Calculated properties

Crystal & Space group & Method & Remark & FrRb$_2$Br$_3$–FrRb$_2$I$_3$ mixing energy (P-3m1 endmembers as reference) [meV per atom] \\
\hline
Fr$_2$Rb$_4$I$_5$Br & C2/m & r2SCAN+SOC & doubtful: it includes the strain energy of another functional's geometry & 4.336 \\